DFT results

Task: estimate the rev-vdW-DF2 result for the reaction AlH3(N(CH3)3)* → AlH3* + N(CH3)3* on Al/Co-terminated CoAl(110) precovered with 14.3 Al per nm² (lateral cell area: 0.91 nm²).
Answer: transition-state Al–N bond length for the bond being broken 3.32 Å, rigid-slab imaginary frequency at the first-order saddle point, given as a positive number 73 cm-1, net Bader charge of the adsorbate at the transition state -1.05 e and ΔZPE‡ (forward) -0.08 eV

Task: estimate the rev-vdW-DF2 result for the reaction Al(Me-amd)* → Al* + Me-amd* on Al-terminated NiAl(100) (Me-amd: N,N'-dimethylacetamidinate).
Answer: transition-state Al–N bond length for the bond being broken 3.18 Å, rigid-slab imaginary frequency at the first-order saddle point, given as a positive number 129 cm-1, net Bader charge of the adsorbate at the transition state -2.28 e and ΔZPE‡ (forward) -0.04 eV

Task: estimate the rev-vdW-DF2 result for the reaction Al(CH3CH(CH2)CH3)(dmap)* → Al(CH3CH(CH2)CH3)* + dmap* on Al/Cu-terminated θ-CuAl2(101) (dmap: 1-dimethylamino-2-propoxide).
Answer: transition-state Al–N bond length for the bond being broken 3.15 Å, rigid-slab imaginary frequency at the first-order saddle point, given as a positive number 64 cm-1, net Bader charge of the adsorbate at the transition state -0.32 e and ΔZPE‡ (forward) -0.07 eV

Task: estimate the rev-vdW-DF2 result for Al–N(CH$_{3}$)$_{2}$ bond cleavage in Al(N(CH$_{3}$)$_{2}$)I2* to AlI$_{2}$* + N(CH$_{3}$)$_{2}$* on the Al-terminated (110) surface of D023-ZrAl$_{3}$.
Answer: transition-state Al–N bond length for the bond being broken 3.10 Å, rigid-slab imaginary frequency at the first-order saddle point, given as a positive number 114 cm-1, net Bader charge of the adsorbate at the transition state -1.40 e and ΔZPE‡ (forward) -0.05 eV